Calculated properties

| Compound | Symmetry | System | Functional | Result |
|---|---|---|---|---|
| C | Fd-3m | Sn-H pair (Sn<sub>C</sub>–H<sub>i</sub>) | HSE06 | total magnetization for charge state q = +1 0 μ_B; total magnetization for charge state q = 0 1 μ_B; total magnetization for charge state q = -1 0 μ_B |
| (110) skutterudite-type NiSb<sub>3</sub> surface | - | outermost layer half a plane of Sb, subsurface 2 Sb | r²SCAN | averaged surface energy E<sub>surf</sub> 0.59 J/m^2; mean direction-averaged surface stress (tensile positive) 0.9 N/m |